Simulation summary

Compound  Space group  Method  Wavelength (dip in reflectance) [nm]  Reflectance (dip in reflectance) [%]
tetragonal Y2Pt4Zn3Al  No. 115  r2SCAN  410  40